r²SCAN+SOC predicts that triclinic C₁₂H₄I₄Se₂S₄ (P1̄) (remark: doubtful: it includes the strain energy of another functional's geometry) has an enthalpy of formation of 0.24 eV atom⁻¹.

RPA@r²SCAN predicts that rhombohedral Sr₂AsI (R3̄m) has an enthalpy of formation of -1.73 eV atom⁻¹.

HSE06 gives monoclinic TaMoCr₂C₂ (Pm) a Debye temperature derived from elastic moduli of 572.4 K.

HSE06 predicts that cubic Ca₃GeO₅ (P4̄3m) (-0.5% biaxial strain parallel to (001)) has a mean atomic volume of 14.4 Å^3/atom.

PBEsol gives monoclinic Ba₂La₂O₅ (P2₁/c) (+1.5% biaxial strain parallel to (001)) a strain-induced change in total energy of 2.927 meV per atom and an average in-plane normal stress (+ tensile, − compressive) of 1.864 GPa.

AM05 predicts that α-niobium hemicarbide (Pnma) has an average DOS within approximately ±0.4 eV of the Fermi level of 0.475 states/eV per atom.

PET-OMAD-S (machine-learned potential) gives Ru2SiGe (P-3m1) an enthalpy of formation of -0.51 eV atom⁻¹.

PET-OMat-S (machine-learned potential) predicts that rhombohedral CdGaAsSe (R3m) has a min. optical phonon freq. at Γ (imag. as negative) of 42.85 cm-1.

r2SCAN predicts that tetragonal ordered ZrGe₀.₅Si₀.₅O₄ (I4̄) (remark: doubtful) has a conduction-band effective mass of 2.11 m_0.

HSE06 gives hexagonal CsClF₂ (P6₃/mmc) a computed E_gap of 5.62 eV.

M08-HX gives monoclinic ordered In₀.₅Al₀.₅Te (Cm) (+3% strain along [100], no Poisson relaxation) a computed E_gap of 3.36 eV.

evGW0@r²SCAN predicts that orthorhombic BaCaSnO₄ (Cmc2₁) (constrained to the BaSrSnO₄ lattice) has a computed minimum direct band gap of 4.676 eV.